First-principles data

trigonal Nb3 O9 Pb2 Sn1 (space group No. 164); DFT-PBEsol; DOS within ~0.4 eV of E_F 0.357 states/eV per atom
Y2CdS4 thiospinel, +1% (001) biaxial strain; DFT (LDA); directionally averaged hole effective mass (harmonic mean) 0.505 m0; strain energy E_s 0.880 meV atom⁻¹; average in-plane stress (tensile positive) 0.612 GPa
hexagonal N2 Si1 Zn1 (space group No. 187), pressurized to 12 GPa; r2SCAN+D3(BJ); lattice parameter a 3.078 Å; c 5.108 Å; calculated density 4.814 g/cm³; average nearest-neighbor distance 1.777 Å; smallest first-neighbour distance of nitrogen 1.777 Å; maximum first-shell N–neighbour separation r_max 1.777 Å
honeycomb-ordered Na3SbNi2O6; PBE+U; volume 11.2 Å³/atom
orthorhombic C1 Hf1 N1 Ta1 (space group No. 25); DFT-PBE; calculated density 13.46 g/cm³; average nearest-neighbor distance 2.268 Å; lattice parameter a 2.889 Å; lattice parameter b 3.077 Å; c 10.70 Å; average of the 6 shortest interatomic distances from the Hf site 2.319 Å
Cd2BiNTe6 (space group P31m); DFT-PBE; calculated density 7.039 g/cm³; average nearest-neighbor distance 2.677 Å; lattice parameter a 7.158 Å; c 6.450 Å; average of the 3 shortest interatomic distances from the N site 2.256 Å
monoclinic Ge2 N4 Si1 (space group No. 6); HSE06@PBE; calculated energy gap 4.48 eV
orthorhombic C1 Hf2 N2 V1 (space group No. 44), -3% (010) biaxial strain; DFT-r2SCAN (remark: not the ground state; doubtful); DOS within ~0.2 eV of E_F 0.467 states/eV per atom; strain energy E_s 41.16 meV atom⁻¹; average in-plane stress (tensile positive) -21.77 GPa
stannite-type Cu2FeSnSe4, +1% (001) biaxial strain; DFT-PBEsol; magnetic moment per atom 0.00 μB/atom
MnFe3 (space group P-6m2); DFT-PBEsol (remark: doubtful); heat of formation -0.04 eV/atom
orthorhombic ordered Ge0.25Si0.75O2 (space group No. 71), +4.5% shear, axes [010] and [100]; PBE0@PBE; calculated lowest direct band-gap energy E_dir 6.644 eV
monoclinic ordered Mg0.25Zn0.75O (space group No. 6), +0.75% (010) biaxial strain; PET-OMAD-S (machine-learned potential); volume 11.9 Å³/atom
orthorhombic O6 Sn1 Ti2 (space group No. 21); MACE-MPA-0 (machine-learned potential); lowest optical phonon frequency at Γ (imaginary shown as negative) -58.25 cm-1
rhombohedral Ag1 Li1 Nb1 O6 Ta1 (space group No. 146), uniaxial [1-100] strain of +2%, laterally clamped; DFT-PBEsol; average nearest-neighbor distance 1.980 Å; smallest first-neighbour distance of lithium 2.192 Å; maximum first-shell Li–neighbour separation r_max 2.271 Å
trigonal As1 Ga3 P1 Sb1 (space group No. 156); PET-OMat-S (machine-learned potential) (remark: without LO-TO splitting); highest Γ-point phonon frequency 327 cm-1
Na2MgSe2 (space group Ibam), +1.2% uniaxial strain along [001]; DFT-PBEsol; lattice parameter a 7.009 Å; lattice parameter b 11.29 Å; c 6.377 Å; calculated density 3.004 g/cm³; average nearest-neighbor distance 2.684 Å; smallest first-neighbour distance of selenium 2.570 Å